Computed values

When the reaction Co(iPr-amd)* → Co(CH3CH(CH2)NC(CH3)NCH(CH3)CH3)* + H* on Co/Si-terminated CoSi(100) (iPr-amd: N,N'-diisopropylacetamidinate) is calculated with harmonic transition-state theory on RPBE//rev-vdW-DF2, the 200 °C forward rate constant, log10(k/s⁻¹) is 2.9, the 300 °C forward rate constant, log10(k/s⁻¹) is 4.8, the 400 °C forward rate constant, log10(k/s⁻¹) is 6.1 and the log10(k_rev/s⁻¹) at 300 °C, per site at unit coverages is 4.7.

When the gas-phase dissociative ionization e⁻ + Hthd → (CH3)2CC(OH)CHC(O)C(CH3)3⁺ (rearranged) + CH3 + 2 e⁻ (parent molecule: 2,2,6,6-tetramethyl-3,5-heptanedione (enol)) is calculated with r²SCAN-D4//ωB97X-D3(BJ), the Eth (thermochemical, 0 K) is 8.62 eV.